Calculated properties

amorphous oxide of In and Ga in the atomic ratio 1:2, O atom (bonded to 2 In and 2 Ga; 3.11 Å from the defect) at an O vacancy holding two H (charge 0; as two H on metals; the missing O was bonded to 2 In and 1 Ga; nearest metals Ga at 1.9 Å, Ga at 2.7 Å, In at 2.9 Å, Ga at 3.2 Å and In at 3.3 Å)
functional: HSE06 on r²SCAN geometries
remark: such values missed their lab check; a learned potential made the glass
C_Q (e²qQ/h) of ¹⁷O: 3.37 MHz

cleavage of SiH$_{2}$Cl$_{2}$* into SiH$_{2}$Cl* and Cl* on NiSi(111) with Ni/Si termination and 1.9 preadsorbed Cp per nm², in-plane cell area 1.54 nm²
functional: optB88-vdW//rev-vdW-DF2
remark: the same calculation in rev-vdW-DF2 missed its lab check on clean surfaces' barriers; getting through the layer probably has a higher barrier; only an estimate, as no saddle converged
reverse activation barrier from the separately adsorbed products: 1.68 eV
energy of the activated complex relative to the reactant in the gas phase: -0.40 eV

solid Ti(C12H21Si)2(NH2) (C12H21Si has SMILES Cc1c(C)c([Si](C)(C)C)[c-](C)c1C), molecular crystal, sp. gr. P$\bar{1}$, Z(primitive) = 2
functional: rev-vdW-DF2
calculated density: 1.213 g/cc

amorphous Ga2O3, Ga atom (bonded to 5 O; to 4 O without the defect; 2.60 Å from the defect) at interstitial H (charge -1; as a hydroxyl; nearest metals Ga at 2.4 Å, Ga at 2.5 Å, Ga at 2.6 Å, Ga at 2.6 Å and Ga at 2.9 Å)
functional: r2SCAN meta-GGA
remark: not checked against measurements; a learned potential made the glass; metals trap two of the electrons; includes a lasting rearrangement of the glass; without the cell's charged background, about 0.2 eV higher per unit of positive charge; with the core hole its sign may differ
initial-state Ga 1s core-level binding energy shift relative to the Ga average in the defect-free film: -0.01 eV
defect-induced initial-state shift in the Ga 1s binding energy of the same atom: -0.40 eV

Nd-doped antipolar orthorhombic Pbca HfO$_{2}$ with 6.25% Nd on the cation sites and 1.56% charge-compensating O vacancies on the O sites, epitaxially strained to the (111) plane of the polar phase at 0% biaxial strain, in its own lowest-energy orientation, single Hf$_{30}$Nd$_{2}$O$_{63}$ SQS
functional: r²SCAN+rVV10
mean Bader charge on Nd atoms: 2.20 e
mean Bader charge on Hf atoms: 2.73 e
mean Bader charge on O atoms: -1.37 e

amorphous In-Ga oxide (In:Ga = 1:5), O atom (bonded to 3 Ga; 3.26 Å from the defect) at an O vacancy (charge +2; the missing O was bonded to 3 Ga; nearest metals Ga at 1.8 Å, Ga at 2.0 Å, Ga at 2.3 Å, Ga at 2.5 Å and Ga at 3.2 Å)
functional: LAK on r²SCAN geometries
remark: such values missed their lab check; a learned potential made the glass; includes a lasting rearrangement of the glass
C_Q (e²qQ/h) of ¹⁷O: 6.05 MHz

bare a-InGaZnO$_{4}$, etch step *In + *OH + HCl(g) → *In-Cl + H2O(g) (HCl turning OH into H2O, with its Cl going to In; once the site has reacted with 1 HCl), surface area of 1.16 nm² per cell
functional: ωB97M-V//r²SCAN+rVV10
remark: not checked against measurements; a higher saddle may lie on the way; one patch of a glass that a learned potential made; other bonds change too; the path doesn't form the gaseous product; the reference surface relaxed to a lower form
effective activation energy E$_{a}$,eff (largest uphill climb from any state to a later one, desorption included): 1.33 eV

baddeleyite (ZrO$_{2}$), Cl incorporated on the O sublattice paired with H at an interstitial site, defect charge +1, S = 1/2, O position (3 × Zr, d$_{avg}$ = 2.09 Å), ~C1 point symmetry
functional: r²SCAN on HSE06 geometries
remark: this charge is never the stable one
summed spin population Σρ(Cl): 0.02 electrons
summed spin population Σρ(H): 0.03 electrons
summed spin population Σρ(O): 0.26 electrons
summed spin population Σρ(Zr): 0.69 electrons

Ga–N bond scission in GaCl$_{2}$(H$_{2}$O)-NHGa(OH)$_{2}$(H$_{2}$O), a molecular model of GaN, via acidic hydrolysis with H$_{3}$O⁺ in water, 1 M etchant, +3 explicit H2O, hydrolytic cleavage
functional: ωB97M-V/C-PCM//B3LYP-D4
remark: this method missed its lab check; the change with temperature is unreliable; the metal has fewer neighbors than in many solids, so may react far more easily than its film; the metal may hold too few waters; ωB97M-V's barriers on metals are below measured ones; forms with a further bridge, which can be much lower, were left out
log10 of the per-bond transition state theory rate in s⁻¹ at 80 °C in 1 M etchant: 2.5
log10 of the per-bond transition state theory rate in s⁻¹ at 160 °C in 1 M etchant: 3.2

parallel heterobilayer of CdCl$_{2}$ on SnSe$_{2}$ with AbC BcA stacking, bottom-up stacking notation, uppercase anions, strained into a commensurate 1×1 cell
functional: rev-vdW-DF2
remark: not checked against measurements
ΔV (top vacuum − bottom vacuum): 57.0 mV
rigid-layer shear (C) mode frequency: 14.0 cm-1
interlayer breathing mode of rigid layers: 28.3 cm-1

amorphous oxide of Ga and Zn in the atomic ratio 1:2, Zn atom (bonded to 5 O at 1.94 to 2.31 Å), pristine, quenched model 3
functional: HSE06 on r²SCAN geometries
remark: such values missed their lab check; a learned potential made the glass; the sign means little, as η is near 1
⁶⁷Zn quadrupole coupling C_Q (eQV_zz/h): -21.3 MHz

Al(acac)(CH3)2 adsorbed on Al/Cu-terminated η2-CuAl(001) (axes b < c < a), acac: acetylacetonate
functional: optB88-vdW//rev-vdW-DF2
remark: the same calculation in rev-vdW-DF2 missed its lab check
E$_{ads}$ (negative if bound): -2.42 eV
energy of formation from Al(s), CH$_{4}$(g), H$_{2}$O(g) and H$_{2}$(g): 1.88 eV

Au_Si–H near the interface of HfO$_{2}$/SiO$_{2}$ on Si$_{0.75}$Ge$_{0.25}$(001) biaxially strained to Si, 3.0 Å into the Si$_{0.75}$Ge$_{0.25}$ from interface 1, its upper (001) face against SiO$_{2}$
functional: TASK
remark: one site in one model; shallow levels aren't counted
equilibrium trap charge state with the Fermi level at E$_{v}$ of Si$_{0.75}$Ge$_{0.25}$: 0.00 e
stable charge state at the CBM of Si$_{0.75}$Ge$_{0.25}$: -1 e

corundum (Al$_{2}$O$_{3}$), Ru incorporated on the Al sublattice, charge 0, spin 1/2, about C3 symmetry, nucleus: O with 3 Al at 1.82 to 1.96 Å and 1 Ru at 2.01 Å, 2.01 Å from the atom with the most spin, mean of 3 alike
functional: PBEsol on HSE06 geometries
isotropic ¹⁷O HFCC: -2.16 MHz
electron–nuclear dipolar coupling constant T for ¹⁷O (A∥ = A$_{iso}$ + 2T): -6.02 MHz
eQV_zz/h at the ¹⁷O nucleus: -2.97 MHz
spin density integrated over the atom's Voronoi cell: 0.037 electrons

WC in P$\bar{6}$m2, Ge incorporated on the C sublattice
functional: r2SCAN meta-GGA
remark: not checked against measurements
dissolution energy of Ge with bulk Ge and diamond as reference states: 4.84 eV

Ga diffusion in bulk Cu
functional: r2SCAN meta-GGA
remark: this method missed its lab check
activation energy for migration of the Ga–vacancy pair on Cu sites: 0.83 eV

the aqueous cleavage of the Si-O bond of Si(OH)3-OAl(OH)3⁻ (a cluster model of a silicate of Al) by HF with H3O⁺, 3 further explicit waters, etchant at 1 mol/L, its parts already together, an alternative to the lowest path found, associative path
functional: r²SCAN-D4/SMD//B3LYP-D4
remark: this method missed its lab check; the metal has fewer neighbors than in many solids, so may react far more easily than its film; the metal may hold too few waters; forms with a further bridge, which can be much lower, were left out
Gibbs free energy barrier at 25 °C (largest rise from the reactants or any preceding minimum): 46.5 kJ/mol

GaN(0001) after 3.8 HCl per nm² adsorb on a surface having three Ga–OH and one Ga–H$_{2}$O per four top-layer Ga atoms, surface area of 1.05 nm² per cell
functional: r²SCAN+rVV10
remark: a rebuilt layer, which a real surface needn't reach; from a provisional projection; the polar slab has an unscreened field; the starting surface has a lower form
bond-averaged ICOHP for intact back bonds from surface N with 1 added H to neighboring Ga, after modification: -5.63 eV

MoF$_{6}$ on CO-precovered Mo(110) (10.7 CO/nm²), in-plane cell area 1.12 nm²
functional: RPBE//rev-vdW-DF2
remark: the same calculation in rev-vdW-DF2 missed its lab check on clean surfaces
E$_{ads}$ (negative if bound): 2.10 eV
change in adsorption energy relative to the clean surface (positive = weaker binding): 3.57 eV

4H-SiC in P63mc, Hg on Si's site, 4H polytype, charge +1, spin 3/2, on the hexagonal site of Si, about C3v symmetry, nucleus: Hg with 4 C at 2.18 to 2.19 Å, part of the defect, 2.18 Å from the atom with the most spin
functional: HSE06 hybrid DFT
spin density integrated over the atom's Voronoi cell: 0.300 electrons
integrated s spin density inside the atomic PAW sphere: -0.038 electrons
spin-up minus spin-down p occupation in the atom's PAW sphere: 0.238 electrons
atomic d spin population ρ$_{d}$ (PAW sphere): 0.112 electrons

amorphous Ga-Zn oxide (Ga:Zn = 2:1), Ga atom (neighbours O at 1.83, 1.88 and 1.90 Å; H at 1.56 Å; nearest metal Ga at 3.00 Å; 1.56 Å from the defect) at interstitial H (charge -1; as H on metal; nearest metals Ga at 1.6 Å, Ga at 2.7 Å, Zn at 3.0 Å, Zn at 3.0 Å and Ga at 3.1 Å)
functional: r2SCAN meta-GGA
remark: such values missed their lab check; a learned potential made the glass; usually not the lowest form at this charge; the sign means little, as η is near 1
⁷¹Ga C_Q: -16.8 MHz
electric-field-gradient (EFG) asymmetry η: 0.97

crystalline AlP (F-43m) containing 6.25 O_P impurities per hundred P sites (1.5×10²¹ cm⁻³), periodic doping, neutral charge state, lattice vectors held at pristine r2SCAN values, 3m symmetry at the dopant, SOC off
functional: LAK on r²SCAN geometries
remark: not checked against measurements
shift of the valence band maximum on doping, referenced to the host atomic cores: -0.040 eV
spectral weight P$_{Km}$(k) of the valence band edge state: 83 %
fraction of the valence band edge state on oxygen: 1.0 %
valence band edge spin splitting (minority minus majority): 0.020 eV
change in CBM energy due to doping, with the host atom cores as reference: 0.033 eV
unfolded weight at the conduction band edge E$_{c}$: 81 %

aqueous [Hf(C6H5O)(OH)5]²⁻, octahedral, singlet, ligand bound by 1 phenolic O; ligand, in any protonation state: phenolate
functional: B3LYP-D4/C-PCM with no outer waters
computed Hf–O(phenol) bond length: 2.135 Å
shortest Hf–OH bond length: 2.100 Å
longest Hf–OH bond: 2.114 Å

Mn5 cluster on Ag(111), best structure from the search, no reaction with the substrate
functional: DFT (PBEsol)
remark: the same calculation in r2SCAN+rVV10 missed its lab check
binding energy per atom relative to isolated adatoms (positive = bound): 0.56 eV
adatom detachment energy (one atom, final state an isolated adatom): 0.87 eV
binding energy per atom relative to free atoms (positive = bound): 2.86 eV
energy to split into supported clusters of 3 and 2 atoms: 1.44 eV